Calculated properties

Compound; System; Theory; Result
TS(IrCl(CO)3 + SiH2Cl2 → IrH(SiHCl2)Cl(CO)3, gas-phase oxidative addition); on the singlet surface; ωB97X-D3(BJ); "interatomic distance R(Si-H) of the cleaving bond 1.54 angstrom; Si-H Mayer bond order (breaking bond) 0.81; d(Ir–Si) of the forming bond 2.85 angstrom; Mayer bond order between the bond-forming Ir and Si atoms 0.14; d(Ir–H) of the forming bond 1.88 angstrom; Mayer bond order between the bond-forming Ir and H atoms 0.14"
the fifth transition state in the aqueous oxidation of the Si-H bond of SiH(NH2)2-H (a cluster model of hydrogen-rich nitride or polysilazane) by H2O2; "3 further explicit waters, etchant at 1 mol/L, multistep oxidation; at this point: H-O forms, Si-H breaks and O-O breaks"; B3LYP-D4/C-PCM; "length of the Si–H bond to the leaving group 1.602 angstrom; magnitude of the imaginary vibrational frequency 707 cm-1"
first intermediate in the aqueous oxidation of the Si-H bond of Si(SiH3)(CH3)(OH)-H (a cluster model of silicon with carbon) by peracetic acid; "3 further explicit waters, etchant at 1 mol/L, multistep oxidation; at this point: adduct"; B3LYP-D4/C-PCM; length of the Si–H bond to the leaving group 1.491 angstrom